The (Zn_{In} + F_{i}) complex in c-indium(III) oxide (charge -1, spin 1/2, on the In site with 6 O at a mean 2.18 Å, about C1 symmetry, nucleus: In with 6 O at 2.15 to 2.24 Å, 4.51 Å from the atom with the most spin) was studied in DD-PBE0 on HSE06 geometries, where its ¹¹⁵In nuclear quadrupole coupling constant equals -114 MHz and its ∫(ρ↑ − ρ↓) dV over the atom's Voronoi cell equals 0.001 electrons.